First-principles data

Compound & Symmetry & Case & Functional & Remark & Density of electronic states g(E) within roughly 0.2 eV on either side of the Fermi level [states/eV per atom] \\
\hline
Y4O & Pm-3m & on the lattice of La4O & DFT (PBEsol) & doubtful & 1.403 \\
Sc4SnN2Se & P-6m2 & on the lattice of Sc4SnC2Se & DFT (PBEsol) & - & 0.386 \\